Calculated properties

ωB97M-V//ωB97X-D3(BJ) run on gaseous Ni(SiCl3)Cp (remark: a ground state's spin is unsure) finished: ΔE_ST (singlet minus triplet) = 0.3 kJ mol⁻¹